Computed values

We ran r2SCAN+D4 on rhombohedral silver iodide (R3m) and found that its net magnetic moment is 0.00 μB/atom.